{"compound": "trigonal Ru₂Ir(101̄0)", "space_group": "P3̄m1, No. 164", "system": "9.4 Å thick", "method": "v2-sregTM", "work function [eV]": 5.06}
{"compound": "Ti2TaMn3", "space_group": "P4/mmm", "system": "(110) surface, 8.4 Å film", "method": "DFT (PBEsol)", "work function [eV]": 4.75}
{"compound": "eta-AuSn₄(0 1 0)", "space_group": "Ccce, No. 68", "system": "5.9 Å thick", "method": "DFT (r2SCAN)", "work function [eV]": 3.80}
{"compound": "tetragonal Ti₅ZnSb₂(1 0 1)", "space_group": "I4/mcm, No. 140", "system": "4.6 Å thick", "method": "hybrid DFT (HSE06)", "work function [eV]": 3.88}
{"compound": "monoclinic BaCaCuO₃(1 0 0)", "space_group": "C2/m, No. 12", "system": "12.4 Å thick", "method": "hybrid DFT (HSE06)", "remark": "doubtful", "work function [eV]": 1.90}
{"compound": "BaSr₂Cu", "system": "slab cut parallel to the (112̄0) plane, slab thickness of about 9 Å, surface indexed in the ordered cell", "method": "rev-vdW-DF2", "work function [eV]": 2.54}
{"compound": "tetragonal MnIr₄(1 1 0)", "space_group": "I4/m, No. 87", "system": "12.7 Å thick", "method": "DFT (r2SCAN)", "remark": "not the ground state", "work function [eV]": 5.17}
{"compound": "tetragonal Y₅GaAl₄(1 1 0)", "space_group": "P4/mmm, No. 123", "system": "7.5 Å thick", "method": "r2SCAN+SOC", "work function [eV]": 3.69}
{"compound": "orthorhombic Ti₆Ru₅Ir(0 0 1)", "space_group": "Immm, No. 71", "system": "6.5 Å thick", "method": "MS-PBEl", "work function [eV]": 4.48}
{"compound": "cubic samarium dihydride (SmH₂)", "space_group": "Fm3̄m, No. 225", "system": "(1 1 1) facet, 9.4 Å thick", "method": "DFT (r2SCAN)", "work function [eV]": 2.88}
{"compound": "orthorhombic MnNi₅Zn₆(0 0 1)", "space_group": "Immm, No. 71", "system": "16.9 Å thick", "method": "DFT (PBEsol)", "work function [eV]": 4.52}
{"compound": "NbWB", "space_group": "Cmcm", "system": "(100) surface, 4.9 Å film", "method": "DFT (PBEsol)", "work function [eV]": 4.18}
{"compound": "tetragonal BaMg₂AuSi(1 0 0)", "space_group": "I4mm, No. 107", "system": "4.5 Å thick", "method": "HSEsol", "work function [eV]": 2.52}
{"compound": "cubic Ti₃In(1 1 1)", "space_group": "Pm3̄m, No. 221", "system": "7.1 Å thick", "method": "HSE03", "work function [eV]": 4.26}
{"compound": "trigonal Ru₅Ni₃(112̄0)", "space_group": "P3m1, No. 156", "system": "4.0 Å thick", "method": "hybrid DFT (HSE06)", "remark": "doubtful", "work function [eV]": 4.14}
{"compound": "tetragonal Fe₈Si(1 0 0)", "space_group": "I4/mmm, No. 139", "system": "10.9 Å thick", "method": "DFT (PBEsol)", "remark": "doubtful", "work function [eV]": 4.21}
{"compound": "rhombohedral SrPd₂Al(101̄0)", "space_group": "R3̄m, No. 166", "system": "10.0 Å thick", "method": "optPBE-vdW", "work function [eV]": 3.58}
{"compound": "TiPt₃", "system": "slab cut parallel to the (100) plane, thickness ~8 Å, Pd replacing the outermost Pt atoms", "method": "DFT (r2SCAN)", "work function [eV]": 4.46}
{"compound": "rhombohedral NiCuAl₃(112̄0)", "space_group": "R3m, No. 160", "system": "8.3 Å thick", "method": "hybrid DFT (HSE06)", "work function [eV]": 4.26}
{"compound": "LaYAu₄", "system": "slab cut parallel to the (101) plane, thickness ~10 Å, Ag replacing the outermost Au atoms", "method": "DFT (r2SCAN)", "work function [eV]": 4.00}
{"compound": "Hf₃TiTe₈", "system": "As substitutional on Te (next to 3 Hf) in a sheet, site fraction 1/24", "method": "DFT (PBEsol)", "work function [eV]": 4.87}
{"compound": "Ti3Ir", "space_group": "Fm-3m", "system": "(110) surface, 4.4 Å film", "method": "hybrid DFT (HSE06)", "work function [eV]": 4.26}
{"compound": "trigonal Ni₂ZnAl₂(0001)", "space_group": "P3̄m1, No. 164", "system": "9.7 Å thick", "method": "DFT (LDA)", "work function [eV]": 4.32}
{"compound": "Ba5Zn4Ga", "space_group": "P4/mmm", "system": "(110) surface, 11.3 Å film", "method": "HISS", "work function [eV]": 2.47}